First-principles data

When rammelsbergite (NiAs2) ((001) plane strained biaxially by +1.6%, remaining dimensions unchanged) is calculated with r2SCAN+rVV10, the density of states N(E) averaged over approximately E_F ± 0.2 eV is 0.377 states/eV per atom.

We ran vdW-DF-C09 on ordered Hf0.5Zr0.5N [P-6m2, #187] (uniaxially strained by +1.2% along [0001]) and found that its density of states N(E) averaged over approximately E_F ± 0.2 eV is 0.296 states/eV per atom, its E_strain is 2.917 meV atom⁻¹ and its uniaxial stress (tension positive) is 6.040 GPa.